First-principles data

compound  symmetry  system  functional  result
CsYO2  P6_3/mmc  -  r²SCAN  softest optical mode frequency at q = 0 (negative if unstable) 45.09 1/cm; average lattice thermal conductivity at 300 K 7.796 W/m-K; lattice thermal conductivity κ⊥ (normal to c) at 300 K 8.610 W/m-K; c-axis phonon thermal conductivity κph at T = 300 K 6.168 W/m-K; isotropic average of the lattice thermal conductivity tensor at 300 K in the absence of isotopic disorder 7.798 W/m-K
Cs2RbTlCl4  I4/mmm  -1% uniaxial strain along [001]  PBEsol+D3(BJ)  calculated band gap 3.81 eV